Computed values

PBEsol run on V2CrB6 (space group P6/mmm) finished: atomic volume = 7.6 Å^3/atom
PBEsol run on GaAlSe2 (space group I4/mcm), +1.5% biaxial strain in the (001) plane, other dimensions held finished: strain energy E_s = 2.056 meV atom⁻¹, avg. in-plane stress (+ = tension) = 1.054 GPa
r2SCAN run on Pt2Cu3Ga2 (space group R3m) finished: ρ = 12.34 g/cm^3, average nearest-neighbour interatomic distance = 2.594 Å, unit-cell parameter a = 2.785 Å, lattice constant c = 43.29 Å, mean distance between the gallium site and the 12 closest atoms = 2.687 Å
MGGAC run on Ca4Hf3O10 (space group I4/mmm), on the lattice of Sr4Hf3O10 finished: m_e* = 0.56 m_e